rev-vdW-DF2 on r2SCAN+rVV10 geometries gives one B atom on free-standing monolayer h-BN with a divacancy (where it lands) a total spin magnetic moment of 1 μ_B.

DFT-HSE06 gives a regular Si-Si bond with added 2 F near the interface of SiO2 on Si(001) (model 2) (distance from interface 1 into the Si: 1.9 Å) (remark: one site in one model) a total spin moment in charge state 0 of 0.00 μ_B.

rev-vdW-DF2 on r2SCAN+rVV10 geometries gives a single Se atom on freestanding 1L h-BN with one V_B defect (translocation transition state) a total spin magnetic moment of 1 μ_B.

DFT-HSE06 gives O vacancy with 2 added H atoms near the amorphous HfO₂/amorphous InGa₃Zn₂O₈ interface (distance from interface 1 into the amorphous InGa₃Zn₂O₈: 6.3 Å) (remark: one site in one model; the passivant doesn't stay bonded at the defect) a total spin moment in charge state +2 of 0.00 μ_B.

DFT-HSE06 predicts that a Si vacancy near the interface of pseudomorphic Si₀.₇₅Ge₀.₂₅ on Si(001) (interface 1, 3.4 Å into Si₀.₇₅Ge₀.₂₅, 4×Si coordination) (remark: one site in one model) has a total spin moment in charge state +1 of 1 μ_B, a smallest Si-Si interatomic distance across the vacant site (charge state +1) of 2.89 Å and a largest atomic Hirshfeld spin population, on Si, charge state +1 of 0.39 μ_B.

DFT-HSE06 gives Sn-for-Ge substitution in suspended single-layer GeS with puckered (phosphorene-like) structure (remark: such sites, shapes and spins missed their lab check) a μ_spin, net, at charge -2 of 0.0 μ_B, a separation between the Sn atom and its closest neighbour, S, for q = -2 of 2.54 Å and a Bader charge of Sn for the defect in charge state -2 of 1.03 e.

DFT-HSE06 predicts that O vacancy with added N near the amorphous Al₂O₃/amorphous InGa₃Zn₂O₈ interface (distance from interface 1 into the amorphous Al₂O₃: 5.2 Å) (remark: one site in one model) has a total spin moment in charge state +3 of 2 μ_B, a shortest interatomic distance from the N atom to a bonded neighbour, O, charge state +3 of 1.237 Å, an IAO charge of the N atom, charge state +3 of -0.10 e and a largest atomic Hirshfeld spin population, on N, charge state +3 of 1.15 μ_B.

DFT-HSE06 predicts that an O vacancy with added N near the interface of amorphous HfO2 on amorphous InGaZn4O7 (1.0 Å into the amorphous HfO2 from interface 1) (remark: one site in one model) has a total spin moment in charge state 0 of 1 μ_B, a shortest interatomic distance from the N atom to a bonded neighbour, Zn, charge state 0 of 1.916 Å, an IAO charge of the N atom, charge state 0 of -0.86 e and a largest atomic Hirshfeld spin population, on N, charge state 0 of 0.74 μ_B.

DFT-HSE06 predicts that In vacancy with 2 added H atoms near the amorphous HfO₂/amorphous In₃GaZn₂O₈ interface (distance from interface 1 into the amorphous In₃GaZn₂O₈: 3.2 Å) (remark: one site in one model) has a total spin moment in charge state +3 of 2 μ_B and a largest atomic Hirshfeld spin population, on O, charge state +3 of 0.96 μ_B.

DFT-HSE06 predicts that O on As's site with added H near the interface of Al2O3 on As-terminated In0.5Ga0.5As(001) (4.4 Å into the In0.5Ga0.5As from interface 1, the upper As-terminated (001) face of In0.5Ga0.5As against Al2O3) (remark: one site in one model) has a total spin moment in charge state +1 of 1 μ_B and a largest atomic Hirshfeld spin population, on Ga, charge state +1 of 0.39 μ_B.

DFT-HSE06 predicts that an O vacancy with added N near the interface of amorphous SiO2 on amorphous InGaZnO4 (model 2) (2.3 Å into the amorphous InGaZnO4 from interface 1) (remark: one site in one model) has a total spin moment in charge state +1 of 0.00 μ_B, a shortest interatomic distance from the N atom to a bonded neighbour, O, charge state +1 of 1.452 Å and an IAO charge of the N atom, charge state +1 of -0.71 e.

rev-vdW-DF2 on r2SCAN+rVV10 geometries gives one H atom on free-standing pristine monolayer h-BN (at the transition state for passing through) (remark: bonds of the sheet break open) a total spin magnetic moment of 1 μ_B.